Computed values

1. SrPd3Ag9 [C2/m]: r²SCAN mean Bader basin volume (Sr) 18.8 Å³, mean Bader basin volume (Pd) 18.2 Å³, mean Bader basin volume (Ag) 18.7 Å³
2. Ba4Ag4Si2Te9 [Pbam]: r2SCAN+rVV10 mean Bader basin volume (Ag) 20.9 Å³, mean Bader basin volume (Ba) 28.7 Å³, mean Bader basin volume (Si) 16.0 Å³, mean Bader basin volume (Te) 41.3 Å³
3. GdAgW2O8 [C2/m]: r²SCAN sizes of spin moments (with spin-orbit coupling, Gd) 6.85 μB, net spin moment (with spin-orbit coupling) 6.97 μB per formula unit
4. Mg14ZnAl [P4/mmm]: r²SCAN colour CIELAB (L*) 96, colour CIELAB (a*) 0.00, colour CIELAB (b*) 0.00, colour CIELAB (C*) 0.00